DFT results

## CaWF6 (space group R-3)
r²SCAN+U results
W–F nearest-neighbor distance: 1.98 angstrom
Ca–F nearest-neighbor distance: 2.25 angstrom

## ScAu8Zn2 (space group C2/m)
DFT (r2SCAN) results
second-order elastic constant C44: 47.2 GPa
second-order elastic constant C55: 19.8 GPa
second-order elastic constant C66: 51.9 GPa
second-order elastic constant C15: 1.3 GPa
second-order elastic constant C25: 3.5 GPa
second-order elastic constant C35: -3.6 GPa

## Sr3Ag2Zn9 (space group Immm)
DFT (r2SCAN) results
Vzz at the Ag nucleus: 8.89 ×10²¹ V/m²
(Vxx − Vyy)/Vzz at the Ag site: 0.34

## C11H14N3O5P (space group P-1)
hybrid DFT (HSE06) results
calculated energy gap: 5.1 eV